{"formula": "Zn2Al3", "sg": "P-3m1", "case": "(10-10) slab, 9.7 Å film", "xc": "HSE06", "remark": "doubtful", "average DOS within approximately ±0.2 eV of the Fermi level [states/eV per atom]": 0.317}
{"formula": "Be2SnSiP4", "sg": "I-4", "xc": "PBEsol", "lowest q = 0 optical phonon frequency ν_opt (minus sign if imaginary) [cm^-1]": 127.5}
{"formula": "K2CaSnO4", "sg": "P2/m", "case": "neutral K-on-Ca antisite defect (K_Ca), 32-atom cell, from the pure elements", "xc": "LDA", "remark": "doubtful: it includes the strain energy of another functional's geometry", "defect formation energy [eV]": 5.35}
{"formula": "Zr2AlN", "sg": "R-3m", "case": "neutral Al-on-Zr antisite defect (Al_Zr), 52-atom cell", "xc": "HSE06", "average DOS within approximately ±0.4 eV of the Fermi level [states/eV per atom]": 0.313}
{"formula": "Mn2CoNi5", "sg": "P4/mmm", "case": "Mo atom occupying a Mn lattice site (Mo_Mn) (next to 12 Ni), 1 in 8", "xc": "r2SCAN", "substitution energy E_sub [eV]": 1.04}
{"formula": "In8TeS2Se5", "sg": "Pm", "xc": "rVV10", "formation energy from the elements [eV/atom]": -0.48}
{"formula": "U2N2Te", "sg": "I4/mmm", "case": "(101) surface, 3.7 Å film", "xc": "PBEsol", "net magnetic moment μ [μ_B/atom]": 0.80}
{"formula": "Ca2TeF2", "sg": "Fmmm", "xc": "DD-PBE0", "theoretical band gap [eV]": 2.60}
{"formula": "Mg2CdZnS3Te", "sg": "Pm", "xc": "PBEsol", "polycrystalline transverse sound velocity [km s⁻¹]": 2.150, "Debye temperature derived from elastic moduli [K]": 248.3, "hole effective mass m_h* harmonically averaged over directions [m₀]": 0.372}
{"formula": "RbCdInIBr5", "sg": "P1", "xc": "MACE-MPA-0+D3(BJ) (machine-learned potential)", "Debye temperature derived from elastic moduli [K]": 104.7}
{"formula": "Sc5Si2Sb", "sg": "Fmmm", "case": "Ta atom occupying a Sc lattice site (Ta_Sc) (4-fold site), 1 in 20", "xc": "r²SCAN+SOC", "average DOS within approximately ±0.4 eV of the Fermi level [states/eV per atom]": 1.076}
{"formula": "LaY14Zr", "sg": "P4/mmm", "case": "neutral native Zr interstitial (Zr_i), 32-atom cell", "xc": "r2SCAN", "maximum atomic displacement in the host lattice [Å]": 2.084}
{"formula": "RhZn8", "sg": "I4/mmm", "xc": "PBEsol", "theoretical band gap [eV]": 0.00}
{"formula": "NiAs-type MgSe", "xc": "LDA", "remark": "doubtful: it includes the strain energy of another functional's geometry", "formation energy from the elements [eV/atom]": -1.28, "observed": "MgSe (rocksalt, Fm-3m): formation enthalpy -272.3 kJ/mol (298 K)"}
{"formula": "SrPtCuAl5", "sg": "Imm2", "case": "neutral native Al interstitial (Al_i), 32-atom cell", "xc": "vdW-DF3-opt1", "average DOS within approximately ±0.4 eV of the Fermi level [states/eV per atom]": 0.302}
{"formula": "Hg2Zn3S4Se", "sg": "I-4m2", "case": "neutral Zn-on-Hg antisite defect (Zn_Hg), 30-atom cell", "xc": "HSE06", "mean radial displacement of the defect's first coordination shell (positive outward) [Å]": -0.170, "maximum atomic displacement in the host lattice [Å]": 0.171}
{"formula": "Ti2RuAl3", "sg": "P6_3/mmc", "case": "(10-10) slab, 8.8 Å film", "xc": "HSE06", "average DOS within approximately ±0.2 eV of the Fermi level [states/eV per atom]": 0.701}
{"formula": "Sn3Si5", "sg": "Pm", "case": "neutral Si vacancy (V_Si) (site 2 of 5), 32-atom cell, Sn-rich", "xc": "HSE06", "remark": "doubtful: it includes the strain energy of another functional's geometry", "defect formation energy [eV]": 2.46}
{"formula": "YTiO3", "sg": "R3c", "xc": "PBEsol", "formation energy from the elements [eV/atom]": -3.28}
{"formula": "wolframite-type InVO4", "sg": "P2/c", "case": "(001) slab, 9.8 Å film", "xc": "rSCAN", "IP [eV]": 7.14}
{"formula": "LuH2O2Cl", "sg": "P2_1/m", "case": "(010) slab, 6.9 Å film", "xc": "HSE06", "theoretical band gap [eV]": 5.95}
{"formula": "Nb5S4", "sg": "I4/m", "case": "(101) surface, 6.2 Å film", "xc": "r2SCAN", "nearest-neighbor distance averaged over all atoms [Å]": 2.473, "extent of the slab's atomic coordinates along the surface normal [Å]": 4.959, "shortest nearest-neighbor distance [Å]": 2.402}
{"formula": "Li2SnGeS4", "sg": "Cm", "case": "Sb atom occupying a Ge lattice site (Sb_Ge), 1 in 4", "xc": "HSE06", "theoretical gap between the highest occupied and lowest unoccupied levels [eV]": 0.856, "total magnetic moment per cell [μ_B]": 1, "highest spin magnetic moment among all atomic sites [μ_B]": 0.238}
{"formula": "ErPdAsP", "sg": "P4/nmm", "xc": "HSE06", "theoretical band gap [eV]": 0.00}